tetragonal Ga₃P₂As [I4̄m2, #119] / DD-r2SCANH / computed smallest direct gap: 2.188 eV
monoclinic ordered HgTeSe₁.₅S₀.₅ [Cm, #8] / PBEsol+D3(BJ) / computed smallest direct gap: 0.532 eV
rhombohedral Zr₃SeS₅ [R3, #146], -0.5% biaxial strain in the (0001) plane / DD-RSH-CAM / computed smallest direct gap: 2.273 eV
trigonal KPdO₆Br [P312, #149] / r2SCAN+D3(BJ)-ATM / computed smallest direct gap: 1.980 eV